First-principles data

AgGa2Se4 [I-4] by r²SCAN+rVV10 -> minimum gallium–selenium bond distance d_min 2.40 angstrom, minimum silver–selenium bond distance d_min 2.59 angstrom
RbSc2Cl6 [C2/m] by HSE06 -> magnitude of the largest Sc magnetic moment within atomic spheres 0.31 μB
CrTiF6 [P-1] by r²SCAN+U -> electron mass 43° off the c-axis 1.1 m0, m_n* at 5° to the bc-plane normal 2.5 m0
LaCu2Sb2 [Cmcm] by r2SCAN -> unscreened Drude ħω_p 4.06 eV, smallest eigenvalue of the unscreened plasma frequency tensor 1.35 eV, lowest plasmon energy 14.21 eV, solar absorptance of an opaque sample 46 %, T_lum (film thickness 10 nm) 28 %, width of the hyperbolic region 0.28 eV
Ca2Pt2Ga3Sn [Cm] by r2SCAN -> n(Pt 5d) per atom summed over filled states 9.1, mean energy of the filled platinum 5d states measured from the Fermi level -3.67 eV, n(Ga 4s) per atom summed over filled states 1.3, mean energy of the filled gallium 4s states measured from the Fermi level -6.43 eV, n(Ga 4p) per atom summed over filled states 2.4, mean energy of the filled gallium 4p states measured from the Fermi level -3.07 eV
C2H5KN3O4PS [P-1] by r²SCAN+rVV10 -> mean K Bader volume 21.1 Å³, mean C Bader volume 4.1 Å³, mean P Bader volume 4.8 Å³, mean O Bader volume 18.5 Å³, mean N Bader volume 15.0 Å³, mean H Bader volume 2.0 Å³
Sc2TiIn [Cmcm] by r2SCAN -> bulk modulus 74 GPa
PbBiVO5 [P-1] by r²SCAN with spin–orbit coupling -> spin splitting of the valence band 0.00 meV, linear-in-k valence-band spin-splitting parameter 0.00 eV Å, magnitude of the conduction-band spin splitting 0.00 meV, coefficient α of the linear-in-k spin splitting in the conduction band 0.00 eV Å
ZrTi2Mn [Immm] by r2SCAN -> average interband contribution to Im(ε) in the 800–2500 nm range 34
monohydrocalcite (CaCO3·H2O) by r²SCAN+rVV10 -> splitting of the top two valence bands 0.00 eV
FrHPO3F [P-1] by r2SCAN -> effective mass of electrons 0.45 m0
Ba2MgRe2N6 [R-3m] by r2SCAN -> mean Ba Bader volume 26.3 Å³, mean Mg Bader volume 5.0 Å³, mean Re Bader volume 15.1 Å³, mean N Bader volume 17.6 Å³
NaCo2(SO3)2(OH)·H2O [P-1] by r²SCAN+U+rVV10 -> C11 134 GPa, C12 38.4 GPa, C13 32.8 GPa, C22 72.5 GPa, C23 41.4 GPa, C33 90.0 GPa
ScTeS [Cmcm] by r²SCAN+rVV10 -> main component V_zz of the EFG tensor at S 1.43 ×10²¹ V/m², η of the EFG at S 0.49, S quadrupolar coupling magnitude 2.39 MHz, highest-frequency S NQR line 1.24 MHz
Ru2NbGe [I4/mmm] by r2SCAN -> absorptive part of the interband relative permittivity at 0.5 eV 6.0, absorptive part of the interband relative permittivity at 0.75 eV 6.6, absorptive part of the interband relative permittivity at 1 eV 7.9, absorptive part of the interband relative permittivity at 1.25 eV 13, absorptive part of the interband relative permittivity at 1.5 eV 16, absorptive part of the interband relative permittivity at 2 eV 24
Sn3TeS8 [R-3m] by HSE06 -> calculated energy band gap 0.97 eV
CrNpMoO6 [P-31c] by r²SCAN+U -> electron DOS mass m_de 8.6 m0, effective density of states for electrons at T = 300 K 6.3e+20 per cm³, energy difference from the first conduction band to the next with the same spin 0.00 eV, absolute energy difference between the majority- and minority-spin conduction band edges 0.35 eV, hole eff. mass 3.0 m0, m_h* (DOS) 2.6 m0
DyMn2O5 [Pbam] by r²SCAN+U (remark: 4f levels left out) -> calculated minimum direct band gap 1.79 eV
LaCu2AsN [Cmcm] by r2SCAN -> unscreened Drude ħω_p 3.54 eV, smallest eigenvalue of the unscreened plasma frequency tensor 3.22 eV, lowest plasmon energy 14.45 eV, solar absorptance of an opaque sample 57 %, T_lum (film thickness 10 nm) 39 %, width of the hyperbolic region 0.00 eV
MgTi4Ru5 [P4/mmm] by r2SCAN -> formation energy -0.68 eV atom⁻¹
SrFe5P3 [Cmcm] by r2SCAN -> total magnetic moment per atom 0.00 Bohr magnetons per atom
K5AmTaP4 [Cc] by r²SCAN+rVV10 -> n(K 3p) per atom summed over filled states 6.0, centroid of the occupied K 3p PDOS (E_VBM = 0) -15.26 eV, n(Am 6d) per atom summed over filled states 1.7, n(Am 5f) per atom summed over filled states 6.9, centroid of the occupied Am 5f PDOS (E_VBM = 0) -0.20 eV, n(Ta 5d) per atom summed over filled states 3.8
MnAmO3 [Pnma] by r²SCAN+U -> site-projected magnetic moment of Mn -3.33 μB, site-projected magnetic moment of Am 5.41 μB
SrAgBiSe3 [P2_1/m] by r²SCAN+rVV10 -> C44 17.9 GPa, C55 18.3 GPa, C66 39.1 GPa, C15 -5.0 GPa, C25 -0.4 GPa, C35 -1.7 GPa
NiPtTe3 [R-3m] by r²SCAN+rVV10 -> R at λ = 450 nm 54 %, R at λ = 550 nm 58 %, R at λ = 633 nm 59 %, R at λ = 650 nm 59 %
ordered Ni3As0.5P0.5 [Amm2] by r2SCAN -> D(E_F) 0.71 per eV per atom
Pd5TlAs [P4/mmm] by r2SCAN -> average partial charge on palladium by Bader partitioning -0.12 e, average partial charge on thallium by Bader partitioning 0.44 e, average partial charge on arsenic by Bader partitioning 0.17 e
Y3ZrFe8 [R3m] by r2SCAN -> n(Y 4d) per atom summed over filled states 2.4, mean energy of the filled yttrium 4d states measured from the Fermi level -1.77 eV, n(Zr 4d) per atom summed over filled states 3.1, mean energy of the filled zirconium 4d states measured from the Fermi level -1.81 eV, n(Fe 3d) per atom summed over filled states 6.8, mean energy of the filled iron 3d states measured from the Fermi level -2.05 eV
LaAg2Zn5 [Immm] by r2SCAN -> C_abs/V of a small sphere in water (400–700 nm) 21 μm²/μm³, C_abs/V of a small sphere in water (700–1350 nm) 3.4 μm²/μm³
RhIrIn2 [P4/mmm] by r2SCAN -> wavelength of the dip in reflectivity 460 nm, dip reflectivity R_dip 41 %
TiH2I3 [P6_3/mmc] by r²SCAN+U+rVV10 -> total magnetic moment per atom 0.00 Bohr magnetons per atom
LaScPd4 [Cmcm] by r2SCAN -> wavelength of the dip in reflectivity 700 nm, dip reflectivity R_dip 48 %